Computed values

Task: estimate the r2SCAN result for AlBAs<sub>2</sub> (P-4m2, tetragonal).
Answer: V/N 18.0 Å^3/atom

Q: What does r2SCAN give for the (100) surface of Mg5S4Se (I4/mmm) (5.6 Å film)?
A: The E<sub>vac</sub> − E<sub>CBM</sub> is 3.68 eV.

Q: What does r²SCAN+rVV10+SOC give for a tin-for-vanadium substitution (site 1 of 3) in HfZr<sub>3</sub>V<sub>3</sub>N<sub>7</sub> (R3m, rhombohedral) (16.7% Sn substitution)?
A: The DOS within ~0.4 eV of E<sub>F</sub> is 0.443 states/eV per atom.

Q: What does HISS give for an indium-for-manganese substitution in theta-manganese mononitride (I4/mmm, tetragonal) (1/16 substitution)?
A: The DOS within ~0.4 eV of E<sub>F</sub> is 0.171 states/eV per atom, the spin polarization near the Fermi level is 18.12 %, the total spin magnetic moment of the cell is 4.634 μ_B and the largest local magnetic moment (spin contribution) is 3.875 μ_B.